compound	space group	method	remark	result
NaCdVO₄	Cmcm, #63	DFT-r2SCAN	has imaginary modes	most negative vibrational frequency of the lattice -13 1/cm; upper limit of the phonon spectrum 927 1/cm; frequency of the highest longitudinal optical (LO) mode at the Γ point 927 1/cm
SrWF6	R-3	r²SCAN+U	has imaginary modes	most negative vibrational frequency of the lattice -99 1/cm; upper limit of the phonon spectrum 625 1/cm
hexagonal DyH₃	-	DFT-r2SCAN	has imaginary modes	most negative vibrational frequency of the lattice -224 1/cm
Ba₂V₂O₅	P4/mmm, #123	r²SCAN+U	has imaginary modes	most negative vibrational frequency of the lattice -430 1/cm
MoO₃	P6/mmm, #191	DFT-r2SCAN	has imaginary modes	most negative vibrational frequency of the lattice -463 1/cm
Y₃Ag₃ZrTe₈	R3̄m, #166	r²SCAN+rVV10	has imaginary modes	most negative vibrational frequency of the lattice -30 1/cm; upper limit of the phonon spectrum 197 1/cm; frequency of the highest longitudinal optical (LO) mode at the Γ point 197 1/cm
KSbI₄	C2/m, #12	r²SCAN+rVV10	has imaginary modes	most negative vibrational frequency of the lattice -8 1/cm; upper limit of the phonon spectrum 165 1/cm; frequency of the highest longitudinal optical (LO) mode at the Γ point 165 1/cm
Pr₃Si₂S₈Cl	C2/c, #15	DFT-r2SCAN	has imaginary modes	most negative vibrational frequency of the lattice -22 1/cm; upper limit of the phonon spectrum 576 1/cm; frequency of the highest longitudinal optical (LO) mode at the Γ point 576 1/cm
CuNiF₄	Cmmm, #65	r²SCAN+U	has imaginary modes	most negative vibrational frequency of the lattice -168 1/cm; upper limit of the phonon spectrum 577 1/cm; frequency of the highest longitudinal optical (LO) mode at the Γ point 577 1/cm
α-LiErO₂	-	DFT-r2SCAN	has imaginary modes	most negative vibrational frequency of the lattice -22 1/cm; upper limit of the phonon spectrum 696 1/cm; frequency of the highest longitudinal optical (LO) mode at the Γ point 692 1/cm
Sr₃SnS₄	Pmmm, #47	r²SCAN+rVV10	has imaginary modes	most negative vibrational frequency of the lattice -136 1/cm; upper limit of the phonon spectrum 285 1/cm; frequency of the highest longitudinal optical (LO) mode at the Γ point 285 1/cm
RbIn₅S₈	C2/m, #12	DFT-r2SCAN	has imaginary modes	most negative vibrational frequency of the lattice -20 1/cm; upper limit of the phonon spectrum 359 1/cm; frequency of the highest longitudinal optical (LO) mode at the Γ point 359 1/cm
Sr₄Fe₃MoO₁₂	P4/mmm, #123	r²SCAN+U	has imaginary modes	most negative vibrational frequency of the lattice -133 1/cm; upper limit of the phonon spectrum 866 1/cm
Ba2VO4	Pnma	r²SCAN+U	has imaginary modes	most negative vibrational frequency of the lattice -34 1/cm; upper limit of the phonon spectrum 791 1/cm; frequency of the highest longitudinal optical (LO) mode at the Γ point 791 1/cm
MgC₂O₄·2H₂O	Fddd, #70	r²SCAN+rVV10	has imaginary modes	most negative vibrational frequency of the lattice -70 1/cm; upper limit of the phonon spectrum 3607 1/cm; frequency of the highest longitudinal optical (LO) mode at the Γ point 3607 1/cm
AlF3	P4/mbm	DFT-r2SCAN	has imaginary modes	most negative vibrational frequency of the lattice -58 1/cm; upper limit of the phonon spectrum 811 1/cm; frequency of the highest longitudinal optical (LO) mode at the Γ point 811 1/cm